Task: estimate the r2SCAN+rVV10 with HSE06 band edges result for Fm-3m CaO(100) on P42/mnm SnO2(100).
Answer: band offset VBM(CaO) − VBM(SnO2) 2.58 eV and band offset CBM(CaO) − CBM(SnO2) 5.04 eV

Task: estimate the r2SCAN+rVV10 with HSE06 band edges result for Ru (10-10) on top of NaBr (100) (remark: this method failed a lab check: a barrier's change between two metals on one substrate).
Answer: electron Schottky barrier 1.37 eV and hole Schottky barrier 3.96 eV

Q: What does r2SCAN give for inverse spinel SnMg2O4 (Imma)?
A: The electronic part of the relative permittivity at the r²SCAN level is 3.24.

Task: estimate the r2SCAN+rVV10 result for Ta(110) on Al2O3(11−20) (corundum structure).
Answer: interfacial distance 1.54 Å

Task: estimate the r2SCAN+rVV10 with HSE06 band edges result for Ti5Si3 (10-10) on top of AlN (10-10) (remark: this method failed a lab check: a barrier's change between two metals on one substrate).
Answer: electron Schottky barrier 2.39 eV and hole Schottky barrier 3.26 eV

Task: estimate the r2SCAN+rVV10 with HSE06 band edges result for the cubic GaN (111)B/ZnO (0001)A heterointerface, fit 2.
Answer: band offset VBM(GaN) − VBM(ZnO) 1.30 eV and band offset CBM(GaN) − CBM(ZnO) 1.78 eV
Experiment gives the interface of GaN with ZnO a valence band offset of 0.8 eV (GaN's edge is the higher, (0001) face, after Ar+ sputtering, metallic Ga clusters present). Experiment gives the interface of ZnO with GaN a conduction band offset of 0.53 eV (in size, (0001) face, sputtered polycrystalline ZnO on GaN(0001), type II, photoemission).

Task: estimate the r2SCAN result for Si solute in Cu.
Answer: slope of SFE versus solute concentration -5.28 mJ/m² per at.%, stacking fault energy (SFE) of the pure host 51.1 mJ/m² and misfit volume ΔV 0.768 Å3

Task: estimate the HSE06+SOC result for the In0.25Ga0.75As0.25Sb0.75/Al0.875Ga0.125Sb heterojunction on InAs(001).
Answer: band offset CBM(Al0.875Ga0.125Sb) − CBM(In0.25Ga0.75As0.25Sb0.75) 0.725 eV, band offset VBM(In0.25Ga0.75As0.25Sb0.75) − VBM(Al0.875Ga0.125Sb) 0.286 eV, calculated band gap Eg of In0.25Ga0.75As0.25Sb0.75 0.347 eV and calculated band gap Eg of Al0.875Ga0.125Sb 1.36 eV